r2SCAN with HSE06 band edges run on NiGe/c-BN(110) stack (remark: this method failed its lab check) finished: n-type SBH = 2.97 eV, p-type SBH = 2.81 eV
r2SCAN with HSE06 band edges run on CuAl on AlN(000-1) (remark: this method failed its lab check) finished: n-type SBH = 2.34 eV, p-type SBH = 3.27 eV
r2SCAN+rVV10 with HSE06 band edges run on NbAu₂(101̄1)/ZnSb₂O₆(100) interface (remark: this method failed a lab check: a barrier's change between two metals on one substrate) finished: n-type SBH = -0.45 eV, p-type SBH = 3.26 eV
r2SCAN with HSE06 band edges run on YGa2 on α-Ga2O3(0001) (remark: this method failed its lab check) finished: n-type SBH = -0.42 eV, p-type SBH = 5.05 eV
r2SCAN+rVV10 with HSE06 band edges run on TiW(100) [bcc (100)]/Ba₅Sb₄(001) interface (remark: this method failed a lab check: a barrier's change between two metals on one substrate) finished: n-type SBH = 0.21 eV, p-type SBH = 0.51 eV
r2SCAN+rVV10 with HSE06 band edges run on Ni₃P(110)/cubic GaN(110) interface (remark: this method failed a lab check: a barrier's change between two metals on one substrate) finished: n-type SBH = 1.09 eV, p-type SBH = 1.92 eV
r2SCAN with HSE06 band edges run on ScAg4 on InGaAs2(110) (remark: this method failed its lab check) finished: n-type SBH = -0.44 eV, p-type SBH = 0.96 eV
r2SCAN+rVV10 with HSE06 band edges run on Nb₃Te(100)/YScO₃(100) interface (remark: this method failed a lab check: a barrier's change between two metals on one substrate) finished: n-type SBH = 2.02 eV, p-type SBH = 4.28 eV
r2SCAN with HSE06 band edges run on Ir₂Si/Si(001) stack, with Hf segregation (remark: this method failed its lab check) finished: n-type SBH = 0.66 eV, p-type SBH = 0.46 eV
r2SCAN with HSE06 band edges run on Ta₂B/AlGaN₂(0001) stack (remark: this method failed its lab check) finished: n-type SBH = 1.19 eV, p-type SBH = 2.99 eV
r2SCAN+rVV10 with HSE06 band edges run on LaZn(110)/HoAuSn(110) interface (remark: this method failed a lab check: a barrier's change between two metals on one substrate; 4f levels left out) finished: n-type SBH = 0.14 eV, p-type SBH = -0.10 eV
r2SCAN+rVV10 with HSE06 band edges run on monolayer WSi2N4 on Co(10-10) (remark: this method failed a lab check: a barrier's change between two contacts, against spectra) finished: n-type SBH = 0.548 eV, p-type SBH = 2.146 eV
r2SCAN with HSE06 band edges run on Sc₃CoC₄/c-BN(001) stack (remark: this method failed its lab check) finished: n-type SBH = 3.19 eV, p-type SBH = 2.59 eV
r2SCAN+rVV10 with HSE06 band edges run on ZrTe(101̄0)/ZnSnP₂(110) interface (remark: this method failed a lab check: a barrier's change between two metals on one substrate) finished: n-type SBH = 0.76 eV, p-type SBH = 0.95 eV
r2SCAN with HSE06 band edges run on WGe₂/H-terminated diamond(110) stack (remark: this method failed its lab check) finished: n-type SBH = 4.93 eV, p-type SBH = 0.37 eV
r2SCAN+rVV10 with HSE06 band edges run on monolayer WSSe (Se side down) on a Ni(100) electrode (remark: this method failed a lab check: a barrier's change between two contacts, against spectra) finished: n-type SBH = 0.992 eV, p-type SBH = 0.938 eV
r2SCAN with HSE06 band edges run on Pt3In on In2AsP(001) (remark: this method failed its lab check) finished: n-type SBH = 0.18 eV, p-type SBH = 0.57 eV
r2SCAN+rVV10 with HSE06 band edges run on Ni(001)/MgGa₂O₄(001) finished: n-type SBH = 1.55 eV
r2SCAN with HSE06 band edges run on Ni₃Ge/CdSe(0001̄) stack (remark: this method failed its lab check) finished: n-type SBH = 0.34 eV, p-type SBH = 1.08 eV
r2SCAN+rVV10 with HSE06 band edges run on Bi(0001)/InTaO₄(010) finished: n-type SBH = 2.08 eV
r2SCAN with HSE06 band edges run on ZrC on 4H-SiC(000-1) (remark: this method failed its lab check) finished: n-type SBH = 1.72 eV, p-type SBH = 1.42 eV
DFT-r2SCAN run on O interstitial at the TiN(111)/Si(111) interface, 1.95×10¹⁴ per cm² (remark: another sort of site lies lower; a lone dopant may differ; an idealized interface; this method failed its lab check) finished: ΦBn = 0.33 eV, hole Schottky barrier height = 0.45 eV
r2SCAN+rVV10 with HSE06 band edges run on monolayer WS₂ on an Ag(110) electrode (remark: this method failed a lab check: a barrier's change between two contacts, against spectra) finished: n-type SBH = 0.401 eV, p-type SBH = 1.665 eV
r2SCAN with HSE06 band edges run on ScB₂/AlN(0001) stack (remark: this method failed its lab check) finished: n-type SBH = 3.43 eV, p-type SBH = 2.18 eV